According to r²SCAN+rVV10, a freestanding Hf0.5Zr0.5O2 membrane with (111) faces and 2 cation layers, derived from the polar oIII polymorph (Pca2_1) (polar axis c, Hf and Zr in alternate planes, 1×2 cell, with 1 × (O²⁻ added on the positive face and O²⁻ taken off on the negative face) per 91 Å² cell) (remark: not checked against measurements; it may have no barrier to the lower form; only metastable) has a surface stress component parallel to the 7.14 Å lattice vector (positive = tensile) of 4.14 N/m, a surface stress τ transverse to the 7.14 Å unit-cell edge (τ > 0 tensile) of 1.91 N/m and a magnitude of the shear component of the surface stress along the 7.14 Å axis of 0.95 N/m.